At the r2SCAN+rVV10 level, CsGdCdSe3 [Cmcm, No. 63] shows a DOS-weighted average of E − E_VBM over occupied Cd 4d states of -8.01 eV, an electron occupation of the 4p subshell per selenium atom of 4.9 and a DOS-weighted average of E − E_VBM over occupied Se 4p states of -1.55 eV.
At the r2SCAN+rVV10 level, Hg3ZrSe2Br6 [P21/c, No. 14] shows a DOS-weighted average of E − E_VBM over occupied Br 4p states of -1.62 eV.
According to r2SCAN+rVV10, Cs4BaU3S12 [Im-3m, No. 229] has a DOS-weighted average of E − E_VBM over occupied U 5f states of -1.51 eV, an electron occupation of the 3p subshell per sulfur atom of 4.5 and a DOS-weighted average of E − E_VBM over occupied S 3p states of -1.90 eV.
According to r2SCAN+rVV10, RbNa3Pa4S12 [Im-3, No. 204] has a DOS-weighted average of E − E_VBM over occupied S 3p states of -1.47 eV.
According to r²SCAN, LaCuSe2 [P21/c, No. 14] has a DOS-weighted average of E − E_VBM over occupied Se 4p states of -2.91 eV.
At the r2SCAN+rVV10 level, KTl2GaI4 [P2/m] shows a DOS-weighted average of E − E_VBM over occupied Ga 4s states of -3.61 eV, an electron occupation of the 4p subshell per gallium atom of 1.0, an electron occupation of the 5p subshell per iodine atom of 5.3 and a DOS-weighted average of E − E_VBM over occupied I 5p states of -1.92 eV.
According to r2SCAN+rVV10, CsPbI2Cl [P4/mmm, No. 123] has a DOS-weighted average of E − E_VBM over occupied I 5p states of -2.10 eV, an electron occupation of the 3p subshell per chlorine atom of 5.6 and a DOS-weighted average of E − E_VBM over occupied Cl 3p states of -2.81 eV.
According to r2SCAN+U+rVV10, RbTlFe2Cl8 [C2/m, No. 12] has a DOS-weighted average of E − E_VBM over occupied Fe 3d states of -5.33 eV, an electron occupation of the 3p subshell per chlorine atom of 5.5 and a DOS-weighted average of E − E_VBM over occupied Cl 3p states of -1.52 eV.
According to r²SCAN, K2Cr2NpS6 [C2/m] has a DOS-weighted average of E − E_VBM over occupied Np 5f states of -0.54 eV, an electron occupation of the 3p subshell per sulfur atom of 4.7 and a DOS-weighted average of E − E_VBM over occupied S 3p states of -2.50 eV.
At the r2SCAN+rVV10 level, Cs3Mg2PaS6 [C2/m, No. 12] shows a DOS-weighted average of E − E_VBM over occupied S 3p states of -1.24 eV.
According to r2SCAN+rVV10, MnGa2TeSe3 [P1, No. 1] has a DOS-weighted average of E − E_VBM over occupied Te 5s states of -10.65 eV, an electron occupation of the 5p subshell per tellurium atom of 4.4, a DOS-weighted average of E − E_VBM over occupied Te 5p states of -2.07 eV, an electron occupation of the 4p subshell per selenium atom of 4.6 and a DOS-weighted average of E − E_VBM over occupied Se 4p states of -2.64 eV.
At the r²SCAN level, KLuS2 [R-3m] shows a DOS-weighted average of E − E_VBM over occupied S 3p states of -1.67 eV.